The band of the Si-C stretch of CH3 bonded to Si (mixed with the wag of SiH2 bonded to C and Si; one mode per cell) at the reacting site after the step SiH3CH3(g) → SiH2CH3* + H* (at an adatom and the nearest rest atom (bare Si and bare Si)) on clean Si(111)(2×2) with adatoms (computational cell 1.5 nm² in area) was studied in r2SCAN+rVV10 (remark: not checked against measurements; the product may have lower forms), where its infrared intensity (per cell, field normal to the surface) equals 9.8 km/mol.
The band of the Hf-N stretch of NH bonded to Hf and N (mixed with the skeletal bend at NH bonded to Hf and N; one mode per cell) at the reacting site after the step O-HfCl3* + N2H4 → O-HfCl2(NHNH2)* + HCl (earlier: HfCl4 binds at O-H and loses Cl as HCl) on OH-terminated α-cristobalite SiO₂(101) with 4.9 single Si-OH groups per nm² (computational cell 1.6 nm² in area) was studied in GGA-PBEsol (remark: not checked against measurements; another conformer than in r2SCAN+rVV10; the product may have lower forms), where its infrared intensity (per cell, field normal to the surface) equals 2.2 km/mol.
Within GGA-PBEsol, the band of the Si-O stretch of OH bonded to Si (3 modes per cell) at the reacting site before the step O-H* + HfCl4 → O-HfCl3* + HCl on β-Si₃N₄(0001) with OH and NH coverages of 6.0 and 6.0 nm⁻² (computational cell 1.5 nm² in area) (remark: not checked against measurements; rough, from few k-points) is found to have an infrared intensity (per cell, summed over both in-plane directions) of 410 km/mol.
The band of the bend of GeH bonded to Ge and two Si (2 modes per cell) at the reacting site after the step Si-H* + HfCl4 → Si-HfCl3* + HCl on Si0.5Ge0.5(100)-(2×1), with one H on each dimer atom (1.2 nm² cell) was studied in rev-vdW-DF2 (remark: not checked against measurements; one random arrangement of the alloy; the product may have lower forms), where its infrared intensity (per cell, field normal to the surface) equals 0.5 km/mol.
The band of the O-H stretch of OH bonded to Ga (the higher in wavenumber of 2 such; one mode per cell) at the reacting site after the step O-GaMe2* + H2O → O-GaMe(OH)* + CH4 (earlier: GaMe3 binds at O-H and loses Me as CH4) on a-InGaZnO₄ (6.9 OH/nm²) (computational cell 1.2 nm² in area) was studied in rev-vdW-DF2 (remark: not checked against measurements; one small patch, and a learned potential made the glass; the product may have lower forms), where its infrared intensity (per cell, field normal to the surface) equals 1.2 km/mol.